Q: What does r2SCAN+DMFT at 600 K with a fixed double counting give for antiperovskite Ti₃InC (double counting: fixed, bands: r2scan, kelvin: 600)?
A: The magnetic-ion PDOS normalized to the total DOS at the poorer DMFT gap edge (0 when the gap is absent or determined by a wide band) is 0.00 %.

Q: What does r2SCAN meta-GGA give for the (210) surface of Ni3PtSi4 in P21/m (no spin)?
A: The electron work function is 5.19 eV.